Calculated properties

Task: estimate the TASK result for an N vacancy near the interface of Si3N4 on the polar faces of Al0.25Ga0.75N (interface 2, Al0.25Ga0.75N (000-1) (N face)/amorphous Si3N4, d = 5.3 Å into the Si3N4, site bonded to 3 Si atoms) (remark: one site in one model; includes a wider rearrangement of the stack; a lower state of another sort isn't counted; the same calculation in HSE06 missed its lab check).
Answer: U_eff (q = +1) 2.51 eV and U_eff (q = 0) -1.40 eV

Task: estimate the HSE06 (relaxed in HSE06) result for oxygen interstitial (O_i) in a-In-Ga-Zn-O with In:Ga:Zn = 1:1:4 (at a site where it rests at charge 0 as a peroxide ion, with O bonded to Ga at 1.87 Å, Zn at 2.01 Å, and O bonded to In at 2.10 Å, Ga at 2.16 Å) (remark: a learned potential made the glass; not checked against measurements, and a related check on crystals missed; one site in one model; includes a lasting rearrangement of the glass).
Answer: correlation energy U -0.37 eV

Q: What does HISS give for interstitial H near the interface of amorphous HfO2 on amorphous Al2O3 (4.5 Å into the amorphous HfO2 from interface 2, bonded to 1 O at charge +1, bonded to 2 Hf at charge -1) (remark: one site in one model; the H stays a proton, with its electrons on the stack's own atoms; not converged with the cell's size; the same calculation in HSE06 missed its lab check)?
A: The U_eff (q = 0) is -2.81 eV.

Task: estimate the HSE06 result for a Si vacancy near the interface of SiO2 on Si(001) under 1.5% biaxial compression (2.1 Å deep on the Si side of interface 1, 4 Si bonds at the site) (remark: one site in one model; not converged with the cell's size; this method missed its lab check).
Answer: U_eff (q = +1) 0.50 eV

Q: What does HISS give for interstitially incorporated H close to where the HfO2/SiO2 stack meets a strained Si0.5Ge0.5(001) layer pseudomorphic to Si (6.7 Å into the Si0.5Ge0.5 from interface 1, the upper (001) face of Si0.5Ge0.5 against SiO2, bonded to 1 Ge + 1 Si at charge +1, bonded to 1 Si at charge -1) (remark: one site in one model; includes a wider rearrangement of the stack; its depth differs with its charge; the same calculation in HSE06 missed its lab check)?
A: The U_eff (q = 0) is -0.50 eV.

Q: What does HSE06 give for interstitial O2 in amorphous In-Ga-O (In:Ga = 1:1) (void-adjacent site where it sits as triplet O2 in charge state 0, neither O bonded to a metal) (remark: a learned potential made the glass; not checked against measurements, and a related check on crystals missed; one site in one model)?
A: The correlation energy U is 0.15 eV.

Task: estimate the HSE06 result for N on O's site in amorphous In-Ga-Zn oxide (In:Ga:Zn = 1:4:1) (at an O site originally bonded to Ga at 1.80 Å, Ga at 1.81 Å, Ga at 2.03 Å) (remark: a learned potential made the glass; not checked against measurements, and a related check on crystals missed; a single hole may be bound too weakly; one site in one model; includes a lasting rearrangement of the glass).
Answer: correlation energy U 0.08 eV

Q: What does r²SCAN give for oxygen vacancy (V_O) close to the interface between amorphous Al2O3 and amorphous In3GaZn2O8 (layer: amorphous Al2O3, distance from interface 1: 2.0 Å, bonded atoms: 2 Al + 1 In) (remark: one site in one model; a nearby site is lower; a lower state of another sort isn't counted; includes a wider rearrangement of the stack; not converged with the cell's size; a lower structure may be missing; the same calculation in HSE06 missed its lab check)?
A: The U_eff (q = +1) is -0.78 eV.